| Compound | Space group | Method | Result |
|---|---|---|---|
| C₇H₄BClF₃KO | P2₁/c | r²SCAN+rVV10 | mean Bader basin volume (K) 17.9 Å³; mean Bader basin volume (H) 6.6 Å³; mean Bader basin volume (B) 1.4 Å³; mean Bader basin volume (C) 11.0 Å³; mean Bader basin volume (O) 18.5 Å³; mean Bader basin volume (Cl) 31.4 Å³ |
| BaIr₂GeB | I4mm | r2SCAN | mean Bader basin volume (Ba) 25.9 Å³; mean Bader basin volume (Ir) 20.6 Å³; mean Bader basin volume (Ge) 19.9 Å³; mean Bader basin volume (B) 10.6 Å³ |
| Mg₂TaIr₃ | Cmmm | r2SCAN | mean Bader basin volume (Mg) 4.8 Å³; mean Bader basin volume (Ta) 11.8 Å³; mean Bader basin volume (Ir) 23.3 Å³ |
| FrTl₄Cl₅ | Immm | r²SCAN+rVV10 | mean Bader basin volume (Fr) 42.0 Å³; mean Bader basin volume (Tl) 33.1 Å³; mean Bader basin volume (Cl) 33.8 Å³ |